First-principles data

- RbBF4 (Pnma): r2SCAN+U, at the ground state's structure estimated 5d level depth (EC − E_5d) of divalent europium 1.44 eV
- strontium disulfide (#140): r2SCAN+U, at the ground state's structure estimated 5d level depth (EC − E_5d) of divalent europium 0.22 eV
- KCa(N3)3 (R-3m): r2SCAN+U, at the ground state's structure estimated 5d level depth (EC − E_5d) of divalent europium 0.78 eV
- monticellite (calcium magnesium orthosilicate) (#62): r2SCAN+U, at the ground state's structure estimated 5d level depth (EC − E_5d) of divalent europium 0.12 eV
- KYSiS4 (#4): r2SCAN+U, at the ground state's structure estimated 5d level depth (EC − E_5d) of divalent europium 0.77 eV
- KNaSiF6 (F-43m): r2SCAN+U, at the ground state's structure estimated 5d level depth (EC − E_5d) of divalent europium 1.00 eV
- strontium thioaluminate (#97): r2SCAN+U, at the ground state's structure estimated 5d level depth (EC − E_5d) of divalent europium 1.16 eV
- matlockite-type SrBrF (P4/nmm): r2SCAN+U, at the ground state's structure estimated 5d level depth (EC − E_5d) of divalent europium 0.50 eV
- SrHCl (P4/nmm): r2SCAN+U, at the ground state's structure estimated 5d level depth (EC − E_5d) of divalent europium 0.20 eV
- potassium metathiosilicate (#12): r2SCAN+U, at the ground state's structure estimated 5d level depth (EC − E_5d) of divalent europium 0.77 eV
- KBa4B3N6 (#166): r2SCAN+U, at the ground state's structure estimated 5d level depth (EC − E_5d) of divalent europium 0.39 eV
- LiSrF3 (#221): r2SCAN+U, at the ground state's structure estimated 5d level depth (EC − E_5d) of divalent europium 1.00 eV
- barium dibromide (#61): r2SCAN+U, at the ground state's structure estimated 5d level depth (EC − E_5d) of divalent europium 1.11 eV
- SrAlF5 (C2/c): r2SCAN+U, at the ground state's structure estimated 5d level depth (EC − E_5d) of divalent europium 0.26 eV